| Formula | Symmetry | Functional | Remark | Enthalpy of formation [eV per atom] |
|---|---|---|---|---|
| trigonal indium gallium nitride (In2GaN3) | P3m1, #156 | r2SCAN+SOC | - | -0.2 |
| RbK2LaBr6 | R3 | r²SCAN | - | -2.2 |
| tetragonal calcium copper silicide (CaCuSi3) | I4mm, #107 | SevenNet-0 (machine-learned potential) | - | -0.3 |
| tetragonal Cs4KCuO2Se | P4/mmm, #123 | r²SCAN | - | -1.2 |
| tetragonal titanium tin oxide (TiSnO4) | I41md, #109 | MS-B86bl | - | -2.2 |
| rhombohedral titanium tungsten carbide (Ti2WC2) | R3m, #160 | HSE | - | -0.8 |
| tetragonal intermetallic CuRh3 | P4/mmm, #123 | HSE | doubtful: it includes the strain energy of another functional's geometry | 0.0 |
| rhombohedral gallium scandium nitride (Ga2Sc3N5) | R3m, #160 | MACE-MPA-0 (machine-learned potential) | - | -1.1 |
| triclinic ZnIn3AsTe4 | P1, #1 | DFT-LDA | - | -0.3 |
| orthorhombic Zn2Hg2SeTe3 | Pmm2, #25 | r²SCAN | - | -0.4 |
| cubic intermetallic Mn3Cu | Pm-3m, #221 | optB86b-vdW | - | 0.2 |
| orthorhombic lead zinc telluride (Pb7ZnTe8) | Pmmm, #47 | GGA-PBEsol | - | -0.3 |
| orthorhombic lanthanum nickel zinc silicide (La2NiZnSi2) | Pmm2, #25 | HSE | doubtful: it includes the strain energy of another functional's geometry | -0.7 |
| orthorhombic intermetallic Ca2CdBi2 | Cmc21, #36 | r²SCAN | - | -0.8 |
| KIrS2 | P-3m1 | WC | - | -0.8 |
| tetragonal lanthanum lithium fluoride (LaLi5F8) | I-4m2, #119 | SevenNet-l3i5 (machine-learned potential) | - | -3.2 |
| tetragonal Sc2SbSe | P4/mmm, #123 | MS-B86bl | - | -1.3 |
| YMoN3 | P21/m | DFT-LDA | - | -1.3 |
| cubic intermetallic TiCu2Ga | F-43m, #216 | r²SCAN | - | -0.2 |
| LiClF2 | C2/m | r²SCAN | - | -1.7 |
| cubic magnesium zirconium oxide (Mg6ZrO8) | Fm-3m, #225 | r²SCAN | - | -3.0 |
| tetragonal gold mercury gallium sulfide (AuHg2GaS4) | I-42m, #121 | GGA-PBEsol | - | -0.3 |
| monoclinic InGa3NSb3 | Cm, #8 | GGA-PBEsol | - | 0.2 |
| tetragonal Rb4OBrI | I4mm, #107 | GGA-PBEsol | - | -1.4 |
| Na2AgAsS4 | I-4 | rev-vdW-DF2 | - | -0.6 |
| rhombohedral sodium strontium lead chloride (Na2SrPbCl6) | R3, #146 | GGA-PBEsol | - | -1.8 |
| monoclinic strontium gallium tantalum oxide (SrGaTaO5) | C2/c, #15 | r2SCAN+D3(BJ) | - | -3.0 |
| orthorhombic intermetallic KIn2 | Imma, #74 | GGA-PBEsol | - | -0.2 |
| tetragonal intermetallic BaSrGa2Al2 | P4mm, #99 | SevenNet-0 (machine-learned potential) | - | -0.4 |
| Ca2Cu2PAs | P-6m2 | DFT-LDA | - | -0.9 |
| Ba3Hf2ZrO9 | Cmmm | r²SCAN | - | -3.6 |
| rhombohedral LiLaNCl | R3m, #160 | AM05 | - | -1.6 |